Simulation summary

SnCsSbBr₆ (space group P312), (11-20) face, film thickness 3.7 Å by vdW-DF-cx => valence band maximum below the vacuum level 6.05 eV
Li2TlAsI6 (space group R-3), (11-20) surface, 10.8 Å film by HSE12s => valence band maximum below the vacuum level 6.63 eV
Cd₄BeSSe₄ (space group R3m), (11-20) face, film thickness 4.1 Å by DFT-PBEsol => valence band maximum below the vacuum level 5.95 eV
TlMnCl3 (space group Pnma), (001) surface, 14.4 Å film by DFT-HSE06 => valence band maximum below the vacuum level 6.88 eV
Bi₄Sc₂Ba₃ (space group C2/m), (110) face, film thickness 13.8 Å by DFT-r2SCAN => valence band maximum below the vacuum level 3.50 eV
PbBa₂F₆ (space group Immm), (001) face, film thickness 19.2 Å by SOGGA => valence band maximum below the vacuum level 5.09 eV
Cd₂OSe (space group Cmc2₁), (100) face, film thickness 7.5 Å by DFT-PBEsol => valence band maximum below the vacuum level 5.95 eV
half-Heusler LiZnAs (space group F-43m), (110) surface, 8.3 Å film by DFT-r2SCAN => valence band maximum below the vacuum level 4.13 eV
SrBiO3 (space group R-3), (11-20) surface, 12.2 Å film by TASK => valence band maximum below the vacuum level 5.04 eV
CrTl₂NaCl₆ (space group P-3m1), (11-20) face, film thickness 6.9 Å by DFT-r2SCAN => valence band maximum below the vacuum level 6.89 eV
Y₂RbCsSe₄ (space group P-6m2), (11-20) face, film thickness 8.4 Å by DFT-PBEsol => valence band maximum below the vacuum level 4.40 eV
AlHgSCl (space group P3m1), (11-20) face, film thickness 9.1 Å by DFT-r2SCAN => valence band maximum below the vacuum level 5.44 eV
ZnHg₂O₃ (space group Cmc2₁), (100) face, film thickness 10.5 Å by HISS => valence band maximum below the vacuum level 6.39 eV
Sn₂SrRb₂Se₄ (space group C2/m), (100) face, film thickness 7.9 Å by DFT-r2SCAN => valence band maximum below the vacuum level 4.83 eV
ZrCu₂Na₂S₄ (space group C2/m), (001) face, film thickness 19.5 Å by HSE12s (remark: doubtful: the run may have ended in a false, metastable or unconverged electronic or spin state) => valence band maximum below the vacuum level 3.40 eV
HgCd₄Te₅ (space group I-4m2), (100) face, film thickness 4.6 Å by DFT-r2SCAN => valence band maximum below the vacuum level 5.51 eV